Computed values

compound & symmetry & theory & remark & result \\
\hline
RbLaIn$_{2}$Cl$_{6}$ & R3 & DFT-PBEsol & - & elastic stiffness c33 10.83 GPa; elastic stiffness c44 4.43 GPa; VRH Poisson's ratio 0.397; v$_{L}$ (polycrystal) 2.297 km s⁻¹; polycrystalline transverse sound velocity 0.950 km s⁻¹; Debye temperature from elastic constants 97.77 K \\
TaHfMoRh & P4mm & SCAN & doubtful & ⟨v$_{F}$⟩ 3.458 10⁵ m/s \\